The (110) surface of BaCa3Ge2 in Pmc21 (8.6 Å film) was studied in HSE, where its E_vac − E_CBM equals 2.06 eV. Fe replacing Ga (site 5 of 5) in Ga₅In₂As₅Sb₂ in Cm (1 out of 15) was studied in r²SCAN (remark: doubtful: the moment doesn't fit the electron count, so bands are partly filled on this k-mesh), where its calculated HOMO-LUMO gap equals 0.000 eV. Within GGA-PBEsol, the (001) facet of InAg₂ in Cmcm (slab thickness = 7.2 Å) is found to have an electron work function of 4.43 eV. Within PET-MAD-S 1.6 (machine-learned potential), HgLiFrSe₂ in I4̄m2 is found to have an average volume per atom of 30.3 Å³ per atom. Within r²SCAN+D3(BJ)-ATM, the (101) facet of anatase titanium dioxide in I4₁/amd (slab thickness = 7.0 Å) is found to have a calculated direct gap E_g,dir of 3.688 eV. When bulk TiO2 (anatase, I41/amd) is measured, the smallest direct gap is 3.5 eV. A (010)-oriented slab of AuYSrSe₃ (≈8-Å-thick layer with the outermost Se substituted by Te, indices in the ordered crystal's lattice basis) was studied in GGA-PBEsol, where its E_vac − E_CBM equals 4.05 eV. Within r²SCAN, N replacing O (4-fold site) in WIn₆O₁₂ in R3̄ (doped with 4.17% nitrogen) is found to have an a-axis lattice constant of 9.532 Å, a cell length c of 9.037 Å, a mean dopant–neighbour distance over the 4 closest atoms of 2.269 Å and a ΔV/V (per-atom volumes) of 0.711 %. The (100) facet of IrTiO₄ in Pmn2₁ (slab thickness = 9.2 Å) was studied in GGA-PBEsol, where its specific surface energy equals 1.98 J/m².